DFT results

Compound	Symmetry	Case	Method	Remark	Result
(111) L12 Ni$_3$Pt surface	-	6.2 Å film	HSEsol	doubtful: it includes the strain energy of another functional's geometry	E$_{surf}$ 1.35 J/m2
niobium vanadium telluride Nb$_3$VTe$_8$	R$\bar{3}$m	free-standing 2D crystal, 1 layer	LDA+SOC	not the ground state	work function 4.84 eV
WRh3	P63/mmc	Pb substituting for W, 1 in 6	DFT (r2SCAN)	-	unit cell dimension a 5.486 Å; unit-cell parameter c 4.391 Å; average of the 12 shortest interatomic distances from the doping site 2.790 Å; volumetric strain based on volume per atom 1.889 %
intermetallic Mg$_6$LaSc	P4/mmm	-	DFT (r2SCAN)	-	unit cell dimension a 5.155 Å; unit-cell parameter c 7.388 Å
(100) intermetallic Ag$_8$Sn$_3$ surface	C2/m	4.5 Å film	optB88-vdW	-	electronic density of states near the Fermi level (within about 0.2 eV) 0.430 states/eV per atom
(010) intermetallic V$_3$Mo surface	Cmcm	12.6 Å film	DFT-PBEsol	-	electronic density of states near the Fermi level (within about 0.2 eV) 1.392 states/eV per atom
ordered Ta$_{0.75}$Nb$_{0.25}$Ni$_3$	Immm	-	DFT-PBEsol	-	electronic density of states near the Fermi level (within about 0.4 eV) 0.459 states/eV per atom; energy relative to the composition-weighted average of TaNi$_3$ and NbNi$_3$ in their I4/mmm forms 0.052 meV per atom
Ti3VWC5	R3m	neutral Ti vacancy (site 3 of 3), 40-atom cell	DFT (r2SCAN)	-	average outward relaxation of the first-neighbor shell around the defect 0.061 Å; max. displacement of host atoms 0.103 Å
AgAu3Cd2O8	P-1	-	DFT (r2SCAN)	-	m$_e$* 1.31 m₀
(100) Pd$_8$SbP$_2$ surface	C2/m	7.1 Å film	r2SCAN+SOC	-	electronic density of states near the Fermi level (within about 0.2 eV) 0.486 states/eV per atom
Li2TlAlSe4	I-4	neutral Li vacancy (site 1 of 2), 32-atom cell	DFT (r2SCAN)	-	total spin moment per cell 1 μB; maximum site-projected spin moment 0.131 μB
(101) intermetallic V$_8$Au surface	I4/mmm	11.6 Å film	hybrid DFT (HSE06)	-	work function 3.72 eV
intermetallic RuZn$_3$Cd$_3$	C2/m	-	PET-OMat-S (machine-learned potential)	-	polycrystalline transverse sound velocity 2.162 km/s; θ$_D$ from elastic constants 272.6 K
vanadium nickel phosphide V$_4$Ni$_2$P$_3$	-	(010)-oriented film, about 10 Å thick ({10-10} on the underlying hexagonal axes), with Nb for the outermost V	DFT-PBEsol	-	electronic density of states near the Fermi level (within about 0.2 eV) 0.783 states/eV per atom
La2Zn4SnGe3	P-4m2	neutral Sn-on-Ge antisite (4-fold site), 30-atom cell, from the pure elements	PET-MAD-S 1.6 (machine-learned potential)	-	formation enthalpy 0.15 eV
titanium tin selenide TiSn$_4$Se$_{10}$	P$\bar{3}$m1	neutral vacancy on the selenium sublattice (VSe) (site 5 of 5), 45-atom cell, from the pure elements	rVV10	-	formation enthalpy 0.86 eV
(11$\bar{2}$0) intermetallic BaIrGa$_2$ surface	R$\bar{3}$m	4.3 Å film	HSE12	doubtful: it includes the strain energy of another functional's geometry	E$_{surf}$ 0.82 J/m2
Cs3RbK2Sb2	P3m1	(11-20) surface, 6.1 Å film	DFT (r2SCAN)	-	E$_{surf}$ 0.18 J/m2
Pd3AuSn2Sb6	R-3	Cu substituting for Pd, 1 in 6	SevenNet-l3i5 (machine-learned potential)	-	energy of substitution 1.13 eV
intermetallic TaNi$_3$	P6$_3$/mmc	-	r2SCAN+SOC	-	electronic density of states near the Fermi level (within about 0.4 eV) 0.498 states/eV per atom
intermetallic ScHfAg	Pnma	-	HSE03	-	calculated bandgap 0.00 eV
ordered In$_{0.5}$Ga$_{0.5}$As$_{0.25}$Sb$_{0.75}$	P3m1	silicon-for-arsenic substitution (SiAs), 1 in 4	DFT-PBEsol	-	calculated occupied-unoccupied gap 0.000 eV
ordered W$_{0.5}$Mo$_{1.5}$CuAl$_5$	Cmmm	-	optB88-vdW	-	electronic density of states near the Fermi level (within about 0.4 eV) 0.192 states/eV per atom
tantalum niobium oxide TaNbO$_5$	Cm	-	hybrid DFT (HSE06)	-	calculated density 4.707 g/cm³; average nearest-neighbor distance 1.855 Å; unit cell dimension a 8.533 Å; b-axis length 6.673 Å; unit-cell parameter c 5.800 Å; β angle of the conventional unit cell 130.9 degrees